2D heterostructure CdPSe3/WSeTe
functional: HSE06 with r2SCAN's spin-orbit shift
calculated band gap E_g of the bottom layer: 1.49 eV
calculated band gap E_g of the top layer: 2.37 eV